Simulation summary

| Formula | Symmetry | Case | Functional | Remark | Result |
|---|---|---|---|---|---|
| monoclinic Al2 Ga1 In5 Se8 | C2 | - | r2SCAN | doubtful: the gap is so narrow that the bands may be crossed or inverted | calculated energy gap 0.10 eV |
| NaLi2Bi3S6 | C2/m | +1.5% biaxial strain in the (010) plane | PBE+D4 | - | electron effective mass 0.25 m_0 |